Computed values

According to MACE-MPA-0 (machine-learned potential), rhombohedral VFeF6 (R-3) (-1% biaxial strain parallel to (0001)) has a cell volume per atom of 14.7 A^3/atom.
According to PET-OMAD-S (machine-learned potential), Y3ScAs3S (Amm2) has a Voigt–Reuss–Hill shear modulus of 54.71 GPa, an E_Hill of 135.9 GPa, a frequency of the highest optical mode at Γ in the computed cell of 278.1 cm⁻¹, a mixing energy relative to Sc4As3S and Y4As3S in the Cmmm structure of 20.17 meV per atom, a ν_H of 0.242 and a polycrystalline longitudinal elastic wave velocity v_l of 5.476 km/s.
According to r2SCAN, monoclinic Na2Ga2O2SSe (Pm) has a lowest q = 0 optical phonon frequency ν_opt (minus sign if imaginary) of 76.29 cm⁻¹, a direction-averaged optical dielectric constant of 3.710 and a static refractive index n(0) averaged over directions of 1.926.
At the PET-OMAD-S (machine-learned potential) level, MgCdZnS3 (P63mc) shows a Voigt–Reuss–Hill shear modulus of 20.49 GPa, an E_Hill of 55.38 GPa, a c11 of 89.73 GPa, a c12 of 50.32 GPa, a c13 of 41.96 GPa and a c33 of 111.9 GPa.
At the PBEsol level, tetragonal Fr5CuO2Se (P4/mmm) shows a K_0 of 21 GPa.
According to PBEsol, tetragonal K2MgCl2I2 (I4/mmm) has a direction-averaged optical dielectric constant of 3.212, a static refractive index n(0) averaged over directions of 1.792 and an optical birefringence (extraordinary minus ordinary) of 0.051.
According to LDA, monoclinic AlB2N3 (Cm) (under an applied pressure of 8 GPa) has a cell volume per atom of 8.0 A^3/atom.
At the PET-MAD-S 1.6 (machine-learned potential) level, monoclinic NbNiPt (C2/c) (+3% biaxial strain parallel to (001)) shows a cell volume per atom of 14.9 A^3/atom.